Calculated properties

Q: What does HSE06 give for As(Ga) in O0.5714In0.1429Ga0.1429Zn0.1429 glass (mean value for the sites sampled) (remark: this method failed its lab check; a learned potential made the glass; only 3 of 6 sites gave a value; often metastable)?
A: The (0/-1) CTL above the VBM is 3.92 eV and the (0/-1) CTL below the CBM is -1.14 eV.